{"formula": "BaSr3S4", "sg": "P4/mmm", "case": "neutral Sr vacancy (site 1 of 2), 32-atom cell", "xc": "PBEsol", "remark": "doubtful: the moment doesn't fit the electron count, so bands are partly filled on this k-mesh", "net spin moment of the cell [μB]": 1.501, "largest spin moment on one atom [μB]": 0.203}
{"formula": "TiGeO4", "sg": "Cm", "case": "neutral hydrogen in an interstitial position, 36-site supercell", "xc": "PBEsol", "net spin moment of the cell [μB]": 1, "largest spin moment on one atom [μB]": 0.145}
{"formula": "KNaEuNbO5", "sg": "P4/nmm", "case": "Sn substituting for Nb, 1 in 4", "xc": "r2SCAN", "net spin moment of the cell [μB]": 23, "largest spin moment on one atom [μB]": 6.030}
{"formula": "magnesium aluminum oxide spinel", "sg": "Fd-3m", "case": "germanium substituting for aluminum, 1 of 16 replaced", "xc": "r2SCAN+rVV10", "net spin moment of the cell [μB]": 1, "largest spin moment on one atom [μB]": 0.355}
{"formula": "lithium chromium pyrophosphate (LiCrP2O7)", "sg": "P21", "case": "arsenic substituting for oxygen (site 1 of 7), 1 of 28 replaced", "xc": "r2SCAN+rVV10", "net spin moment of the cell [μB]": 11, "largest spin moment on one atom [μB]": 2.603}
{"formula": "BaRuSbO6", "sg": "P312", "case": "neutral native barium interstitial, 27-site supercell", "xc": "MS-B86bl", "net spin moment of the cell [μB]": 7.001, "largest spin moment on one atom [μB]": 1.906}
{"formula": "Mg3VO4", "sg": "Cmmm", "case": "lithium substituting for magnesium (site 1 of 2), 1 of 12 replaced", "xc": "PBEsol", "remark": "doubtful", "net spin moment of the cell [μB]": 0.260, "largest spin moment on one atom [μB]": 2.038}
{"formula": "LiBiZr2O6", "sg": "R3", "case": "fluorine substituting for oxygen (site 2 of 2), F doping level: 8.33%", "xc": "r2SCAN", "net spin moment of the cell [μB]": 1, "largest spin moment on one atom [μB]": 0.189}